compound & symmetry & system & method & remark & result \\
\hline
magnesia & - & Rh incorporated on the Mg sublattice (Rh$_{\mathrm{Mg}}$), charge -1, spin 1, about Oh symmetry & DD-PBE0 on HSE06 geometries & - & N↑ − N↓ summed over all Mg atoms 0.00 electrons; N↑ − N↓ summed over all O atoms 0.34 electrons; N↑ − N↓ summed over all Rh atoms 1.67 electrons \\
CH$_{3}$CH$_{2}$I* → CH$_{3}$CHI* + H* on Ir(111) at a MeCp precoverage of 1.9 nm⁻² & - & periodic surface cell of 1.61 square nanometres & rev-vdW-DF2 & this method missed its lab check on clean surfaces' barriers; the barrier may be too high, as the path starts above the reactants' lowest state; any barrier to entering the layer is left out & E$_{TS}$ − E(gas-phase reactant) 0.09 eV \\
aqueous conversion of [FeCl3(OH)(H2O)]⁻ (trigonal bipyramidal, sextet) to [FeCl3(OH)]⁻ (tetrahedral, sextet) & - & liquid water as the balancing species & r²SCAN-D4/SMD//B3LYP-D4 with no outer waters & not checked against measurements & standard free energy change ΔG° at 25 °C -21.1 kJ/mol \\
P-4m2 Si$_{3}$Ge with 3.8×10²⁰ Bi atoms/cm³ occupying 1.04% of the Si positions & - & ordered alloy, charge-neutral dopants repeated periodically, Si_2Ge_2-coordinated site, cell at the pristine-host r2SCAN lattice, site symmetry mm2 (C2v), spin-orbit omitted & HSE06 on r²SCAN geometries & this method missed its lab check; another form is close in energy, and other methods may prefer it; the sampled k-points may miss some valleys & optical mass of the pristine host at the same free-electron density with compensating jellium 0.419 m_e; bare plasma frequency ω$_{p}$ of the dopant-free host with equally many electrons in jellium 1.11 eV \\
CH$_{3}$ adsorbed on an Al/Ni-terminated NiAl(110) slab already carrying 2.4 dmap per nm² & - & 1.64 nm² cell, dmap: 1-dimethylamino-2-propoxide & rev-vdW-DF2 & the layer rearranges into a lower form than its reference & total net Bader charge summed over the adsorbate atoms -0.62 e; ΔΦ (after minus before adsorption) -0.04 eV; top harmonic vibrational frequency of the adsorbed species 2911 cm^-1 \\
gaseous AuBr3 & - & name: gold tribromide & binary-encounter-Bethe (BEB) theory on G0W0 levels//ωB97X-D3(BJ) & not checked against measurements & total electron-impact ionization cross section at the peak 18.5 Å²; peak position of the electron-impact ionization cross section 65 eV \\
solid Fe(C11H16N)2 (C11H16N has SMILES c1cc[c-](CN2CCCCC2)c1) & - & molecular crystal, space group P21/c, Z = 2 in the primitive cell & rev-vdW-DF2 & this method missed its lab check on differences between like compounds; this functional's sublimation energies depend on the pseudopotentials & energy of sublimation in the static-lattice approximation 154.1 kJ/mol; molar enthalpy of sublimation at T = 298 K 149.8 kJ/mol; intermolecular cohesive energy (molecules fixed in their crystal conformation) 158.7 kJ/mol; molecular relaxation energy (gas-phase minimum minus isolated molecule at its crystal geometry) -4.6 kJ/mol \\
S out-diffusion at Si-terminated NbSi$_{2}$(10$\bar{1}$2) & - & S coverage 1.0 nm⁻², lowest-energy subsurface site (depth ≤ 2.15 Å) → lowest-energy adsorption site & r²SCAN+rVV10 on rescaled rev-vdW-DF2 geometries & not checked against measurements; a host atom moved far off its site; metastable, as a structure with a displaced host atom lies over 1 eV lower; a lower route may have been missed; the saddle leads to a state with a displaced host atom & overall ΔE‡ (no ZPE correction) 0.23 eV \\
uncovered ($\bar{1}$11) face of HfO$_{2}$ in the monoclinic phase & - & one impact of a neutral 25 eV N atom, normal impact, in-plane distance from the aim point 0.80 Å for O (depth 1.2 Å) and 1.59 Å for Hf (depth 1.2 Å), sample at 0 K, depths referenced to the topmost host atom, negative outward & r²SCAN molecular dynamics & the total energy wasn't well conserved; one trajectory, not a mean & kinetic energy of the impinging particle at a simulation time of 0.5 fs 25.04 eV; kinetic energy of the impinging particle at a simulation time of 3.9 fs 25.07 eV; kinetic energy of the impinging particle at a simulation time of 7.3 fs 25.05 eV; kinetic energy of the impinging particle at a simulation time of 10.7 fs 24.50 eV; kinetic energy of the impinging particle at a simulation time of 14.1 fs 24.16 eV; kinetic energy of the impinging particle at a simulation time of 18.1 fs 15.62 eV \\
organosilicate glass (SiCOH) with CH2 as a quarter of its bridges (modelled as Si32C16O48H32) & - & one HF molecule, at one cell's bottleneck, in a ring of 11 Si, 5 C and 6 O atoms, centred 1.52 Å from the nearest atom of the undisturbed glass, closest contact F to H 2.17 Å & rev-vdW-DF2 on r²SCAN+rVV10 geometries & not checked against measurements; the glass is a bond-switching model & E$_{a}$ for permeation (highest transition state on the easiest route through the glass vs. the free gas) -0.04 eV; diffusion barrier (highest point on the lowest-barrier path through the glass, relative to the lowest-energy site) 0.50 eV \\
reaction H2O2* → 2 OH* on Rh(111) precovered with 1.3 hfac per nm² & - & 1.57 nm² cell, hfac: hexafluoroacetylacetonate & optB88-vdW//rev-vdW-DF2 & not checked against measurements; an adsorbed state may be short-lived & reaction energy for separately adsorbed reactants and products -2.77 eV \\
hydroxylated α-cristobalite SiO$_{2}$(101) (single silanols, 4.9 OH/nm²) & - & C atom (in C4H10O2Sb; bonded to 2 H, O and C; C-O 1.44 Å, C-C 1.51 Å) of the adsorbed product of the step O-H* + Sb(OEt)3 → O-Sb(OEt)2* + EtOH, coverage = 0.61/nm2 & r²SCAN on r²SCAN+rVV10 geometries & the product may have lower forms & Bader charge on C in the ground state 0.49 e \\
a shorted capacitor of polar (Pca21) ZrO2 (001) between W(110) electrodes & - & 8 cation planes thick, bcc W strained to fit the film, abrupt single-domain model, polarization counted from cubic fluorite, with 1 O removed for each outermost cation at its top interface, polarized toward the top interface & LDA on r²SCAN+rVV10 geometries & not checked against measurements; includes any change in the interface's reconstruction & energy of the oxygen-poor interface relative to the stoichiometric one (uncorrected, chemical potential set by O$_{2}$ at 0 K) 4.94 eV per O removed \\
Mo(110) with no preadsorbed species & - & band of the bend of SiH bonded to three Mo (the lower in wavenumber of 2 such; one mode per cell) at the reacting site before the step SiH3* → SiH2* + H* (earlier: SiH4 dissociates at its bond to H), slab model with a cell area of 1.1 nm² & r²SCAN+rVV10 & not checked against measurements & I$_{IR}$ per cell (E ⊥ surface) 1.1 km/mol \\
amorphous In-Ga-Zn oxide (In:Ga:Zn = 1:3:6) & - & Zn atom (bonded to 4 O; 3.63 Å from the defect) at an O vacancy holding one H (charge +1; as H on metal; the missing O was bonded to 4 Zn; nearest metals Zn at 2.0 Å, Zn at 2.0 Å, Zn at 2.9 Å, Zn at 2.9 Å and Zn at 3.3 Å) & HSE06 on r²SCAN geometries & such values missed their lab check; a learned potential made the glass & ⁶⁷Zn quadrupolar coupling constant C_Q -25.4 MHz \\
substitutional Sn on the Si site near the Si$_{3}$N$_{4}$ surface covered with SiO$_{2}$ & - & 1.2 Å from interface 2 in a-SiO$_{2}$, coordinated by 1 N and 3 O & HSE06 & one site in one model; this method missed its lab check & disproportionation energy U_eff for 2 D^q → D^(q+1) + D^(q−1), q = -1 0.24 eV \\
wurtzite-type Al$_{0.75}$Sc$_{0.25}$N containing 4.17 at.% substitutional arsenic on an anion basis & - & stress-free, single Al$_{36}$Sc$_{12}$N$_{46}$As$_{2}$ special quasirandom structure, lowest-barrier path found without constraints for polarization reversal in 48 formula units & r²SCAN+rVV10 & not checked against measurements & switching barrier E$_{b}$ 79.2 meV per formula unit \\
gaseous Co(CO)2(NO)(SMe2)⁺ & - & doublet, cation of: dicarbonyl(dimethyl sulfide)(nitrosyl)cobalt & ωB97X-D3(BJ) & - & widest angle at cobalt between Co–C and Co–N bonds 113 °; minimum C-Co-S angle 102 °; widest angle at cobalt between Co–C and Co–S bonds 104 °; bond angle ∠(N–Co–S) 132 ° \\
bare (001) surface of the monoclinic polymorph of ZrO$_{2}$ & - & ordered monolayer of the amine C8H19N (R-NH2 → RNH2*, R = octyl), grafting density 3.73 molecules/nm², 1 per simulation cell & rev-vdW-DF2 & this kind of calculation missed its lab check & molecular layer thickness, taken as the vertical distance from the uncoated surface's top atom to the layer's top atom, H not counted 7.7 Å \\
bare Cu(111) facet & - & reaction CCTBA → CO* + C11H10Co2O5* (dissociative adsorption), 0.88 nm² simulation cell & r²SCAN+rVV10 & a bond of the adsorbed molecule has already changed & ΔE$_{ZPE}$ of adsorption, prior to reaction -0.07 eV \\
a-GeSe$_{2}$ & - & reaction Se-Se + HCl → Se-Cl + H-Se of one molecule with one Se-Se bond, at one typical 2.35 Å bond, attacked Se bonded to 1 Se and 1 Ge, leaving Se bonded to 1 Se and 1 Ge at 99° to the bond & r²SCAN+rVV10 & a learned potential made the glass; other bonds change too; rough, as the saddle's unstable mode wasn't resolved & zero-point vibrational energy (ZPVE) correction to the saddle-point energy relative to the free molecule and the gas-free glass -0.01 eV \\
As2Se3 & C2/m & Pb on As's site, on the 4i site with 3 Se neighbours at a mean 2.47 Å, in the growth that favours it most, with chemical potentials relative to the elements of -1.33 eV for Pb and -0.31 eV for As & r²SCAN+rVV10 with HSE06 band edges & not checked against measurements & defect formation energy at the valence band maximum (q = -1) 0.65 eV; formation energy for E$_{F}$ in the middle of the band gap 0.12 eV \\
C on Si's site near the interface of nitrided SiO2 on the polar faces of 4H-SiC & - & 3.2 Å into the 4H-SiC from interface 1, the Si face, (0001), of 4H-SiC against nitrided SiO2, at a site bonded to 4 C & TASK & one site in one model; the same calculation in HSE06 missed its lab check & +1/0 trap level above the valence band edge of 4H-SiC 0.34 eV; 0/-1 trap level above the valence band edge of 4H-SiC 2.21 eV \\
unsupported 6-cation-layer Hf$_{0.5}$Zr$_{0.5}$O$_{2}$ (001) slab cleaved from the monoclinic P21/c phase & - & Hf and Zr in alternate planes, 2×1 cell, bare, doped with 1 N for O and 1 F for O per 53 Å² cell, dopants in the outermost cation layer at the face with the lower vacuum level before doping & r²SCAN on r²SCAN+rVV10 geometries & not checked against measurements & N solution energy with HF and NH$_{3}$ as sources and H$_{2}$O as sink 0.975 eV per N; doping-induced change in the work function difference between faces (initially higher vacuum-level face minus initially lower) 0.12 eV \\
OH-terminated amorphous InGaZnO$_{4}$ (6.9 OH nm⁻²) & - & band of the skeletal bend at N bonded to two C and Si (mixed with the torsion of CH3 bonded to C; skeletal bend at CH2 bonded to C and N; the lower in wavenumber of 2 such; one mode per cell) at the reacting site before the step O-H* + O-SiH2(NEt2)* → (O)2SiH2* + HNEt2 (earlier: SiH2(NEt2)2 binds at O-H and loses NEt2 as HNEt2), slab model with a cell area of 1.2 nm² & PBEsol & not checked against measurements; one small patch, and a learned potential made the glass; rough, from few k-points & I$_{IR}$ per cell (in-plane, x + y) 3.5 km/mol \\
a Ge vacancy near the interface of SiO2 on Si0.5Ge0.5(001) strained to Si & - & 2.0 Å into the Si0.5Ge0.5 from interface 2, at a site bonded to 1 Ge + 3 Si, Fermi level at the VBM of Si0.5Ge0.5, against Ge & r2SCAN & one site in one model; the defect moves or rebonds away from this site; its rebonding leaves an atom further out short of a bond; not converged with the cell's size; not checked against measurements & E$_{f}$ (q = -3) 3.90 eV \\
amorphous gallium zinc oxide with an atomic Ga:Zn ratio of 1:5 & - & O atom (bonded to 4 Zn; 3.08 Å from the defect) at an O vacancy with one H 2.6 Å away (charge -1; as H on metal; the missing O was bonded to 1 Ga and 2 Zn; the metals nearest to the vacant site are Zn at 1.4 Å, Zn at 1.5 Å, Zn at 1.8 Å, Ga at 2.5 Å and Zn at 2.9 Å) & r2SCAN & not checked against measurements; a learned potential made the glass; it may ionize in a larger cell; metals trap two of the electrons, and in HSE06 such forms are almost never as stable as charge +1; without the cell's charged background, about 0.2 eV higher per unit of positive charge; with the core hole its sign may differ & initial-state O 1s core-level shift (CLS) from the mean O binding energy in the defect-free film 0.08 eV; initial-state O 1s core-level binding energy shift relative to the same atom in the defect-free structure -0.11 eV \\
α-Al2O3 & R-3c & Si on Al's site next to interstitial O, charge 0, spin 1/2, about C1 symmetry, nucleus: Al with 6 O at 1.83 to 2.03 Å, 1.85 Å from the atom with the most spin & HSE06 & this charge is never the stable one; the isotropic part lacks core polarization & ²⁷Al isotropic hyperfine coupling constant -13.3 MHz; axial part b of the aluminum-27 hyperfine interaction (A∥ = A$_{iso}$ + 2b) 0.78 MHz \\
one H2 molecule on free-standing monolayer 1H-MoS2 with two neighbouring S vacancies in the upper face & - & at the top-side physisorption well & r²SCAN+rVV10 & the molecule can also react with the sheet & height of its centre of mass above the sheet's mid-plane 3.85 Å; lateral distance of the center of mass from the defect center 1.67 Å; molecular tilt angle relative to the sheet normal 49 °; net molecular charge (Bader) -0.01 e; closest H(molecule)···S(sheet) contact 3.34 Å; closest H(molecule)···Mo(sheet) contact 3.90 Å \\
gas-phase dissociation Hf(iPr)(NMe2)3⁻ → Hf(iPr)(NMe2)2⁻ + NMe2 & - & - & ωB97M-V//ωB97X-D3(BJ) & not checked against measurements; the ion is at best metastable & energy of dissociation at 0 K 3.43 eV \\
tungsten & Pm$\bar{3}$n, #223 & Be hopping between interstitial positions & r2SCAN & not checked against measurements & formation energy of the highest transition state for Be migration, referenced to bulk Be 4.00 eV \\
tungsten mononitride & Pm$\bar{3}$m, #221 & Na in an interstitial position (Na$_{\mathrm{i}}$) & r2SCAN & not checked against measurements & solution energy of Na relative to bulk Na 0.74 eV \\